DFT results

Compound  Symmetry  Case  Theory  Remark  Average in-plane normal stress (+ tensile, − compressive) [GPa]
Ga$_2$InBSb$_3$P  Cm  (010) in-plane biaxial strain of +2%  r²SCAN  -  2.160
CdZnIn4O8  R3m  +1.6% biaxial strain in the (0001) plane, other dimensions held  GGA-PBEsol  -  5.192
Ba3Sc4O9  R-3  +3% biaxial strain in the (11-20) plane  GGA-PBEsol  -  7.361
SnCu$_3$  P6$_3$/mmc  (0001) in-plane biaxial strain of -2%  r²SCAN  -  -3.211
Cu$_8$Ag  I4/mmm  (001) in-plane biaxial strain of +2.4%  r²SCAN  -  1.735
monoclinic wolframite-type CuWO4  P2/c  +1% biaxial strain in the (010) plane  HSE  not the ground state; doubtful: two programs disagree under PBEsol  2.008
KHI$_2$  I4/mcm  +3% equibiaxial strain in (001), other strain components zero  vdW-DF3-opt1  -  1.059
Hf$_2$PbCaO$_6$  Imm2  +3% equibiaxial strain in (100), other strain components zero  GGA-PBEsol  -  10.46
SnSi4Ge2C  Cm  -3% biaxial strain in the (001) plane  r²SCAN  -  -4.722
In4N2PSb  P3m1  -1% biaxial strain in the (0001) plane  GGA-PBEsol  -  -1.159
IrSnTe  P21/c  -4.5% biaxial strain in the (001) plane  r²SCAN  -  -13.78
Lu$_4$Ba$_3$O$_9$  R3  (10$\bar{1}$0) in-plane biaxial strain of +2.4%  r²SCAN  -  5.180
triclinic CaGe$_2$O$_5$  -  +2% equibiaxial strain in (100), other strain components zero  r²SCAN  -  6.707
Y3Rh2Ag  P4/mmm  +1.5% biaxial strain in the (001) plane  SOGGA  -  1.704
Sn4SSeTe2  R3m  (11-20) biaxial strain, ε_∥ = +3.6%, ε_⊥ = 0  r²SCAN  -  2.074
SiO$_2$  P2$_1$/c  (100) in-plane biaxial strain of +1.5%  Vashishta (force field)  -  1.004
antiperovskite InTi$_3$N  -  (001) in-plane biaxial strain of -2%  GGA-PBEsol  -  -3.246
WAlO4  C2/m  +2% biaxial strain in the (001) plane, other dimensions held  r²SCAN  -  11.42
TlAgGeF$_6$  P312  -4.5% equibiaxial strain in (0001), other strain components zero  GGA-PBEsol  -  -5.314
Ga$_3$AgBa  I4mm  (001) in-plane biaxial strain of +2.4%  OFR2  -  1.724
ordered PbSe$_{0.5}$Te$_{0.5}$  P4/nmm  (001) in-plane biaxial strain of +2.4%  r2SCAN+rVV10  -  2.813
MnAl5  P-62m  +1.5% biaxial strain in the (0001) plane  SCAN  -  4.131
Sn6STe5  P-3m1  -4.5% biaxial strain in the (10-10) plane  GGA-PBEsol  -  -3.346
WSe$_3$  Pm$\bar{3}$m  (001) in-plane biaxial strain of +1.6%  r2SCAN+SOC  -  2.527
BaLuO6I  P312  +3% biaxial strain in the (0001) plane, other dimensions held  r²SCAN  -  7.177
Na2CuAg3Cl6  C2  -3.6% biaxial strain in the (100) plane, other dimensions held  r²SCAN  -  -0.252
Sn$_4$PtIr  P4/mmm  (001) in-plane biaxial strain of +1.6%  SG4  -  2.942
HfLi$_2$Sr$_2$Se$_5$  C2/m  (001) in-plane biaxial strain of -0.5%  BEEF-vdW  -  -0.452
Mo2SSeTe2  R3m  +2.4% biaxial strain in the (0001) plane  rVV10  -  3.777
HgZnSeTe  P3m1  (001) in-plane biaxial strain of +1.5%  rev-vdW-DF2  -  1.092
Ga$_3$InAs$_2$Sb$_2$  R3m  (11$\bar{2}$0) in-plane biaxial strain of -1.5%  r2SCAN0+SOC  -  -2.184
RbBrF6  R-3m  +1.5% biaxial strain in the (10-10) plane  TM  -  0.683